crystal; system; functional; remark; segregation energy from an interstitial site in bulk Ir (negative if bound) (most stable site) [eV]
H segregated at the Σ5 (210)[001] symmetric tilt grain boundary in fcc Ir; one solute atom per 0.83 nm²; RPBE; the same calculation in r2SCAN missed its lab check; -0.82